First-principles data

With LAK, we obtain for Ta (Im-3m) (+1% biaxial strain in the (111) plane, other dimensions held) a mean density of states in a window of roughly ±0.2 eV centred on EF of 1.302 states/eV per atom, a ⟨vF⟩ of 5.631 10⁵ m/s, a strain-induced change in total energy of 5.225 meV/atom and a mean in-plane normal stress in the tension-positive convention of 4.321 GPa. With r2SCAN, we obtain for orthorhombic RuPd4PtSi3 (Amm2, No. 38) a mean density of states in a window of roughly ±0.2 eV centred on EF of 0.375 states/eV per atom, a GH of 64.16 GPa, a VRH-averaged elastic modulus E of 173.3 GPa, a VRH Poisson's ratio of 0.350, a polycrystalline longitudinal sound velocity of 5.165 km s⁻¹ and an aggregate shear-wave velocity VS of 2.479 km s⁻¹. With HSE06, we obtain for cubic Ta2CrMn (Fm-3m, No. 225) a mean density of states in a window of roughly ±0.2 eV centred on EF of 0.742 states/eV per atom and a ⟨vF⟩ of 4.390 10⁵ m/s. With r2SCAN, we obtain for cubic HgSnBi2 (Fm-3m, No. 225) (at 3 GPa) (remark: doubtful) a mean density of states in a window of roughly ±0.2 eV centred on EF of 0.621 states/eV per atom and a ⟨vF⟩ of 8.875 10⁵ m/s. Calculations on β-wolfram (-2% uniaxial strain along [111]) with PBEsol (remark: doubtful: the average over energy may be far from the value at the Fermi level itself, and can even change the other way) yield a mean density of states in a window of roughly ±0.2 eV centred on EF of 0.373 states/eV per atom. With TM, we obtain for trigonal HfNiCuAl (P-3m1, No. 164) a mean density of states in a window of roughly ±0.2 eV centred on EF of 0.468 states/eV per atom. Calculations on orthorhombic LaPdPb2 (Cmcm, No. 63) with vdW-DF yield a mean density of states in a window of roughly ±0.2 eV centred on EF of 0.469 states/eV per atom. Calculations on tetragonal V3Pt4 (I4/mmm, No. 139) with MGGAC yield a mean density of states in a window of roughly ±0.2 eV centred on EF of 0.872 states/eV per atom. With r²SCAN+SOC, we obtain for Ti2V2C3N (R-3m) a mean density of states in a window of roughly ±0.2 eV centred on EF of 0.443 states/eV per atom. With r2SCAN, we obtain for Sr2Au6Ge (Fm-3m) a mean density of states in a window of roughly ±0.2 eV centred on EF of 0.309 states/eV per atom. Calculations on trigonal SrLaPt2P2 (P-3m1, No. 164) (-1% biaxial strain in the (0001) plane) with PBEsol yield a mean density of states in a window of roughly ±0.2 eV centred on EF of 0.252 states/eV per atom, a strain-induced change in total energy of 3.897 meV/atom and a mean in-plane normal stress in the tension-positive convention of -2.808 GPa. Calculations on rhombohedral AgAu (R-3m, No. 166) with HSE06 yield a mean density of states in a window of roughly ±0.2 eV centred on EF of 0.224 states/eV per atom and a ⟨vF⟩ of 16.16 10⁵ m/s. With r2SCAN, we obtain for hexagonal InTa3Bi5 (P6/mmm, No. 191) (-2% biaxial strain in the (10-10) plane) a mean density of states in a window of roughly ±0.2 eV centred on EF of 0.495 states/eV per atom, a strain-induced change in total energy of 6.493 meV/atom and a mean in-plane normal stress in the tension-positive convention of -1.879 GPa. Calculations on RuPd2NiSi4 (Pm) (+1% uniaxial strain along [010]) with HSE06 yield a mean density of states in a window of roughly ±0.2 eV centred on EF of 0.146 states/eV per atom. With BEEF-vdW, we obtain for Co4Pd5Ni (P2/m) a mean density of states in a window of roughly ±0.2 eV centred on EF of 1.182 states/eV per atom, a DOS spin polarization near EF of -76.53 % and a maximum site-projected spin moment of 1.894 μ_B. With r2SCAN, we obtain for HfZrNbSb (I4/mmm) (on the lattice of ZrTiNbSb) a mean density of states in a window of roughly ±0.2 eV centred on EF of 0.532 states/eV per atom. With vdW-DF3-opt1, we obtain for La2YBiSb (Pmc21) a mean density of states in a window of roughly ±0.2 eV centred on EF of 1.137 states/eV per atom. Calculations on cubic NbMoRuCo (F-43m, No. 216) with r2SCAN (remark: doubtful: the run may have ended in a false, metastable or unconverged electronic or spin state) yield a mean density of states in a window of roughly ±0.2 eV centred on EF of 1.508 states/eV per atom, a ⟨vF⟩ of 1.832 10⁵ m/s and a maximum site-projected spin moment of 0.081 μ_B. Calculations on Au2GeO3 (Imm2) with PBEsol yield a mean density of states in a window of roughly ±0.2 eV centred on EF of 0.149 states/eV per atom. Calculations on tetragonal SiC (carborundum) (P-4m2, No. 115) with PBEsol yield a mean density of states in a window of roughly ±0.2 eV centred on EF of 0.236 states/eV per atom. With TPSS, we obtain for tetragonal Sc4Pt3Zn (P4/mmm, No. 123) (+1.6% biaxial strain in the (001) plane) a mean density of states in a window of roughly ±0.2 eV centred on EF of 0.581 states/eV per atom. Calculations on rhombohedral Mn2SbBi (R-3m, No. 166) (on the lattice of Sc2SbBi) with PBEsol yield a mean density of states in a window of roughly ±0.2 eV centred on EF of 0.408 states/eV per atom, a ⟨vF⟩ of 6.900 10⁵ m/s, a DOS spin polarization near EF of 34.16 %, a GH of 16.77 GPa, a VRH-averaged elastic modulus E of 42.50 GPa and a single-crystal elastic constant C11 of 52.04 GPa. With HSE06, we obtain for monoclinic Pt3Si (+1.5% biaxial strain in the (001) plane, other dimensions held) a mean density of states in a window of roughly ±0.2 eV centred on EF of 0.146 states/eV per atom. Calculations on MoRuCo (P63/mmc) with PBEsol (remark: doubtful: the average over energy may be far from the value at the Fermi level itself, and can even change the other way) yield a mean density of states in a window of roughly ±0.2 eV centred on EF of 0.678 states/eV per atom. With LDA, we obtain for orthorhombic TiSiGe (Amm2, No. 38) (+1.5% biaxial strain in the (010) plane) a mean density of states in a window of roughly ±0.2 eV centred on EF of 0.289 states/eV per atom. Calculations on trigonal TiZrS2Se2 (P-3m1, No. 164) with vdW-DF-cx yield a mean density of states in a window of roughly ±0.2 eV centred on EF of 0.289 states/eV per atom. Calculations on hexagonal MoReS4 (P-6m2, No. 187) with SCAN yield a mean density of states in a window of roughly ±0.2 eV centred on EF of 0.461 states/eV per atom, a DOS spin polarization near EF of 47.78 % and a maximum site-projected spin moment of 0.633 μ_B. With r2SCAN, we obtain for tetragonal CoIn6 (P4/mmm, No. 123) a mean density of states in a window of roughly ±0.2 eV centred on EF of 0.612 states/eV per atom. With vdW-DF-cx+U, we obtain for tetragonal La3ScPt4 (P4/mmm, No. 123) (remark: doubtful) a mean density of states in a window of roughly ±0.2 eV centred on EF of 0.736 states/eV per atom. Calculations on CrSi (P213) (-4.5% uniaxial strain along [110]) with LDA yield a mean density of states in a window of roughly ±0.2 eV centred on EF of 1.052 states/eV per atom. With LDA, we obtain for tetragonal Sc4RuIr (I422, No. 97) (at 4 GPa) a mean density of states in a window of roughly ±0.2 eV centred on EF of 0.995 states/eV per atom. With r2SCAN, we obtain for cubic Zr4P (Pm-3m, No. 221) a mean density of states in a window of roughly ±0.2 eV centred on EF of 1.084 states/eV per atom, a GH of 54.43 GPa, a VRH-averaged elastic modulus E of 140.1 GPa, a single-crystal elastic constant C11 of 238.2 GPa, a single-crystal elastic constant C12 of 45.39 GPa and a single-crystal elastic constant C44 of 36.40 GPa.